CoAl (Pm-3m), under uniaxial tension along [100], all other stress components relaxed by r2SCAN (remark: run without spin, though a magnetic state lies lower at the highest stress; past the first instability in r2SCAN) → transverse strain (along [010], at 42.5% tensile strain) -9.8 %, transverse strain (along [010], at 45% tensile strain) -10.1 %, transverse strain (along [010], at 47.5% tensile strain) -10.3 %, transverse strain (along [010], at 50% tensile strain) -10.5 %, transverse strain (along [010], at 52.5% tensile strain) -10.7 %, transverse strain (along [010], at 55% tensile strain) -10.8 %
CuPd (Pm-3m), under uniaxial tension along [111], all other stress components relaxed by r2SCAN → transverse strain (perpendicular to the load and to [1-10], at 1% tensile strain) -0.3 %, transverse strain (perpendicular to the load and to [1-10], at 2.5% tensile strain) -0.7 %, transverse strain (perpendicular to the load and to [1-10], at 5% tensile strain) -1.3 %, transverse strain (perpendicular to the load and to [1-10], at 7.5% tensile strain) -1.9 %
Ru (P63/mmc), ordered substitutional alloy with Ga occupying 1/16 of the Ru sites, charge-neutral Ru15Ga cell with P-6m2 symmetry, under [0001] uniaxial tensile stress, remaining stresses zero by r2SCAN (remark: run without spin, though a magnetic state lies lower at the highest stress) → transverse strain (along [2-1-10], at 15% tensile strain) -2.9 %, transverse strain (along [2-1-10], at 17.5% tensile strain) -3.3 %
Rh2Si (Pnma), Co2Si-type phase, cell edges b < a < c, stretched along [010] with zero transverse and shear stresses by r2SCAN (remark: past the first instability in r2SCAN) → transverse strain (perpendicular to the load and to [100], at 12.5% tensile strain) -3.7 %, transverse strain (perpendicular to the load and to [100], at 15% tensile strain) -4.5 %, transverse strain (perpendicular to the load and to [100], at 17.5% tensile strain) -5.3 %, transverse strain (perpendicular to the load and to [100], at 18.2% tensile strain) -5.6 %, transverse strain (perpendicular to the load and to [100], at 18.8% tensile strain) -5.9 %, transverse strain (perpendicular to the load and to [100], at 19.4% tensile strain) -6.2 %
Mo (Im-3m), ordered alloy with V on 1 of 16 Mo sites, neutral Mo15V cell of symmetry Pm-3m, in tension along [100], other stresses relaxed by r2SCAN → transverse strain (perpendicular to the load and to [010], at 1% tensile strain) -0.2 %, transverse strain (perpendicular to the load and to [010], at 2.5% tensile strain) -0.6 %, transverse strain (perpendicular to the load and to [010], at 5% tensile strain) -1.2 %, transverse strain (perpendicular to the load and to [010], at 7.5% tensile strain) -1.8 %, transverse strain (perpendicular to the load and to [010], at 10% tensile strain) -2.4 %, transverse strain (perpendicular to the load and to [010], at 12.5% tensile strain) -3.2 %
ScN (Fm-3m), under uniaxial tension along [110], all other stress components relaxed by r2SCAN → transverse strain (perpendicular to the load and to [001], at 1% tensile strain) -0.1 %, transverse strain (perpendicular to the load and to [001], at 2.5% tensile strain) -0.3 %, transverse strain (perpendicular to the load and to [001], at 5% tensile strain) -0.4 %
CdS (F-43m), under uniaxial tension along [100], all other stress components relaxed by r2SCAN (remark: past the first instability in r2SCAN) → transverse strain (along [010], at 55% tensile strain) -14.3 %, transverse strain (along [010], at 57.5% tensile strain) -16.6 %
ZnS (F-43m), under uniaxial tension along [100], all other stress components relaxed by r2SCAN → transverse strain (perpendicular to the load and to [010], at 30% tensile strain) -7.2 %